First-principles data

When MnCoAlIn in Imma is calculated with revPBE (remark: doubtful: it includes the strain energy of another functional's geometry), the energy relative to the composition-weighted average of MnCoAl2 and MnCoIn2 in their P4/mmm forms is 103.1 meV atom⁻¹.